Simulation summary

[r2SCAN] cadmium platinum oxide Cd2Pt3O8 in R-3m, #166: distance to the next valence band = 0.00 eV
[r²SCAN+rVV10] Ba2IClF2 in P4mm, #99: distance to the next valence band = 0.00 eV
[r²SCAN+rVV10] gallium niobium oxide GaNbO4 in I-4, #82: distance to the next valence band = 0.00 eV
[r2SCAN] LiBiC2O6 in R-3, #148: distance to the next valence band = 0.67 eV
[r²SCAN+rVV10] C2I2F4 in P21/c, #14: distance to the next valence band = 0.00 eV
[r²SCAN+rVV10] Rb2PbCe2S6 in C2/m: distance to the next valence band = 0.47 eV
[r2SCAN] CaH2Br2 in P-1: distance to the next valence band = 0.01 eV
[r²SCAN+rVV10] rubidium potassium gold arsenide Rb2KAu3As2 in R-3m, #166: distance to the next valence band = 0.13 eV
[r²SCAN+rVV10] barium aluminum selenide BaAl2Se4 in I4/m, #87: distance to the next valence band = 0.08 eV
[r²SCAN+rVV10] CuLaPBr in R-3m, #166: distance to the next valence band = 0.00 eV
[r²SCAN+rVV10] Se2F in P1, #1: distance to the next valence band = 1.40 eV
[r2SCAN] Ba2GeO4 in Pna21: distance to the next valence band = 0.00 eV
[r²SCAN+rVV10] RbKOHBr in P21/m, #11: distance to the next valence band = 0.00 eV
[r2SCAN] barium cadmium gallium oxide BaCdGa4O8 in Imm2, #44: distance to the next valence band = 0.04 eV
[r²SCAN+rVV10] cesium potassium aluminum arsenide CsK2AlAs2 in Ibam, #72: distance to the next valence band = 0.22 eV
[r2SCAN] Na2InCO7P in P21/m, #11: distance to the next valence band = 0.00 eV
[r²SCAN+rVV10] NbTl2O3F in I4mm, #107: distance to the next valence band = 0.51 eV
[r2SCAN] Cu2Ba2TeSF2 in P4mm, #99: distance to the next valence band = 0.00 eV
[r2SCAN] copper indium hafnium selenide CuInHfSe3 in Cmcm, #63: distance to the next valence band = 0.00 eV
[r²SCAN+rVV10] francium cerium copper sulfide FrCeCuS3 in Cmcm, #63: distance to the next valence band = 0.00 eV
[r2SCAN] CuAgBa2Se2F2 in P-4m2, #115: distance to the next valence band = 0.00 eV
[r²SCAN+rVV10] Na2Ni(CN)4·3H2O in P-1: distance to the next valence band = 0.10 eV
[r2SCAN] cesium potassium rhenium oxide CsKRe2O8 in R-3m, #166: distance to the next valence band = 0.00 eV
[r²SCAN+rVV10] C6H4BrNO in P21/c, #14: distance to the next valence band = 0.00 eV
[r²SCAN+rVV10] SrP2F12 in P-4m2, #115: distance to the next valence band = 0.00 eV
[r2SCAN] SrVN2 in P21/c: distance to the next valence band = 0.00 eV
[r2SCAN] Sr2LaSbO6 in Fm-3m: distance to the next valence band = 0.00 eV
[r²SCAN+rVV10] stannite ZnCu2SiTe4: distance to the next valence band = 0.00 eV
[r2SCAN] Zn5Se4S in R3m, #160: distance to the next valence band = 0.00 eV
[r2SCAN] Li4Tb3SbS8 in R-3m: distance to the next valence band = 1.13 eV
[r²SCAN+rVV10] CsAlP2S7 in C2: distance to the next valence band = 0.16 eV
[r2SCAN] Zn2TeF8 in C2/m, #12: distance to the next valence band = 1.46 eV